Simulation summary

| Formula | System | Functional | Remark | Total binding energy of the two coadsorbed reactants relative to the free molecules and surface (negative if bound) [eV] | Energy of reaction for infinitely separated reactants and products [eV] | ΔE_rxn (separated reactants → separated products, best site found) [eV] |
|---|---|---|---|---|---|---|
| α-cristobalite SiO2(101) with 4.9 single silanols per nm² | etch step (*O)3SiCl + HF(g) + H2O(g) → (*O)3SiF + HCl(g) + H2O(g) (HF replacing Cl, with H2O as the proton's relay), 1.63 nm² cell | rev-vdW-DF2//r2SCAN+rVV10 | not checked against measurements | -1.24 | -0.36 | -0.46 |